DFT results

According to r²SCAN+D3(BJ), RuO4 (ruthenium tetraoxide) in C2/c (uniaxial strain ∥ [001]: -0.8%) has an electron effective mass of 2.33 m_e.
According to PBEsol, Na2GeO3 (sodium metagermanate) in Cmc2_1 ((001) in-plane biaxial strain of +2.25%, no out-of-plane cell relaxation) has an electron effective mass of 0.42 m_e.